Simulation summary

| Crystal | System | Theory | Remark | Result |
|---|---|---|---|---|
| amorphous InGaZnO4 of low density (5.53 g/cm³) | O atom (bonded to 2 In, 1 Ga and 1 Zn at 1.92 to 2.31 Å), defect-free, quenched sample 2 | r²SCAN | such values missed their lab check; a learned potential made the glass | ¹⁷O quadrupolar coupling constant C_Q 4.08 MHz; electric-field-gradient (EFG) asymmetry η 0.76 |
| amorphous oxide of In and Ga in the atomic ratio 1:1 | O atom (bonded to 2 In and 1 Ga at 1.86 to 2.07 Å), defect-free, quenched sample 2 | r2SCAN with semicore states | such values missed their lab check; a learned potential made the glass | ¹⁷O quadrupolar coupling constant C_Q 5.44 MHz |
| amorphous oxide of In and Ga in the atomic ratio 1:5 | O atom (bonded to 1 In and 2 Ga; 3.95 Å from the defect) at an O vacancy holding two H (charge +2; as one H on metal and a hydroxyl; the missing O was bonded to 1 In and 3 Ga; nearest metals Ga at 1.9 Å, Ga at 2.2 Å, Ga at 2.3 Å, In at 2.5 Å and Ga at 3.6 Å) | LAK on r2SCAN geometries | such values missed their lab check; a learned potential made the glass | ¹⁷O quadrupolar coupling constant C_Q 3.92 MHz |
| a-In–Ga–Zn–O with cation ratio In:Ga:Zn = 1:3:2 | O atom (bonded to 1 Ga and 3 Zn; 3.93 Å from the defect) at interstitial H (charge -1; as H on metal; nearest metals Ga at 1.5 Å, Zn at 2.6 Å, Ga at 3.0 Å, Ga at 3.0 Å and Ga at 3.1 Å) | r²SCAN | such values missed their lab check; a learned potential made the glass; usually not the lowest form at this charge | ¹⁷O quadrupolar coupling constant C_Q 2.62 MHz; electric-field-gradient (EFG) asymmetry η 0.28 |
| amorphous oxide of In and Ga in the atomic ratio 2:1 | O atom (bonded to 2 In and 2 Ga; 3.90 Å from the defect) at interstitial H (charge +1; as a hydroxyl; nearest metals In at 2.5 Å, In at 2.6 Å, Ga at 2.6 Å, In at 2.6 Å and In at 2.7 Å) | r²SCAN | such values missed their lab check; a learned potential made the glass | ¹⁷O quadrupolar coupling constant C_Q 2.00 MHz; electric-field-gradient (EFG) asymmetry η 0.14 |
| Ga2O3 with an amorphous structure | O atom (bonded to 3 Ga; to 4 Ga without the defect; 3.91 Å from the defect) at an O vacancy holding one H (charge -1; as H on metal; the missing O was bonded to 4 Ga; nearest metals Ga at 1.2 Å, Ga at 1.5 Å, Ga at 3.2 Å, Ga at 3.4 Å and Ga at 3.4 Å) | LAK on r2SCAN geometries | such values missed their lab check; a learned potential made the glass; metals trap two of the electrons, and in HSE06 such forms are almost never as stable as charge +1 | ¹⁷O quadrupolar coupling constant C_Q 4.13 MHz |
| a-In–Ga–Zn–O with cation ratio In:Ga:Zn = 2:2:1 | O atom (bonded to 1 In and 2 Ga at 1.80 to 2.14 Å), defect-free, quenched sample 6 | r2SCAN with semicore states | such values missed their lab check; a learned potential made the glass | ¹⁷O quadrupolar coupling constant C_Q 5.23 MHz |
| amorphous In-Ga-Zn oxide (In:Ga:Zn = 1:1:4) | O atom (bonded to 1 Ga and 3 Zn; 2.90 Å from the defect) at an O vacancy (charge 0; the missing O was bonded to 1 In and 3 Zn; nearest metals Zn at 1.5 Å, Zn at 1.7 Å, In at 1.9 Å, Zn at 2.5 Å and Zn at 3.6 Å) | HSE06 on r2SCAN geometries | such values missed their lab check; a learned potential made the glass | ¹⁷O quadrupolar coupling constant C_Q -2.91 MHz |